Relaxed structures from a DFT study of a free-standing (010) film of 2 cation layers cut from polar orthorhombic (Pca21) HfO2; polar axis c, with 2 H2O taken up on each face per 26 Å² cell

They can include metastable forms, forms that only their symmetry keeps from distorting, and reference structures, such as a clean host or a free molecule. Many lattices were held, and may come from another functional. Learned potentials proposed many of the starting structures, and made any amorphous part.

A film (8 H, 4 Hf and 12 O atoms), relaxed in r2SCAN+rVV10:
24
Lattice="5.0381 0 0 0 5.2247 0 0 0 20.4" pbc="T T F"
H 4.848 3.637 6.991
H 2.329 4.208 6.991
O 3.982 3.264 7.238
O 1.463 4.58 7.239
H 4.166 0.45 7.268
H 1.645 2.172 7.269
O 4.315 0.639 8.199
O 1.796 1.981 8.199
Hf 1.208 0.134 9.053
Hf 3.727 2.486 9.053
O 5.022 3.868 9.982
O 2.503 3.977 9.983
O 2.481 1.256 10.418
O 5 1.365 10.418
Hf 1.256 2.747 11.348
Hf 3.775 5.098 11.347
O 3.186 3.252 12.202
O 0.667 4.593 12.202
H 3.336 3.062 13.132
H 0.818 4.786 13.131
O 3.518 0.652 13.162
O 0.999 1.968 13.161
H 2.652 1.025 13.409
H 0.132 1.596 13.409

A film (8 H, 4 Hf and 12 O atoms), relaxed in r2SCAN+rVV10:
24
Lattice="5.0381 0 0 0 5.2247 0 0 0 20.5" pbc="T T F"
H 3.265 3.713 6.995
H 0.745 4.148 6.995
O 4.058 3.256 7.33
O 1.538 4.605 7.33
H 4.113 0.452 7.38
H 1.593 2.187 7.38
O 4.29 0.644 8.304
O 1.771 1.993 8.304
Hf 1.203 0.14 9.148
Hf 3.722 2.496 9.148
O 5.024 3.874 10.081
O 2.505 3.987 10.081
O 2.488 1.27 10.509
O 5.007 1.366 10.509
Hf 1.258 2.753 11.443
Hf 3.777 5.108 11.443
O 3.189 3.26 12.298
O 0.669 4.6 12.298
H 3.338 3.071 13.229
H 0.819 4.79 13.229
O 3.519 0.66 13.258
O 1 1.975 13.257
H 2.652 1.032 13.505
H 0.134 1.603 13.505
